wurtzite CdTe, substitutional Mn on the Cd site (Mn_{Cd}), 1/18 substitution by GGA-PBEsol → net spin moment of the cell 5 μB, largest spin moment on one atom 4.271 μB
Mg2PN3 (Cmc21), Re substituting for Mg, 1 in 16 by r²SCAN → net spin moment of the cell 3 μB
orthorhombic beryllium zinc selenide (BeZnSe2) (Pna21, #33), substitutional Cl on the Se site (Cl_{Se}) (site 1 of 2), 1/16 substitution by r²SCAN → net spin moment of the cell 1 μB, largest spin moment on one atom 0.138 μB
Li2ZnGeSe4 (Pc), Sb substituting for Se (site 3 of 4), 1 in 16 by r²SCAN+rVV10 → net spin moment of the cell 1 μB, largest spin moment on one atom 0.332 μB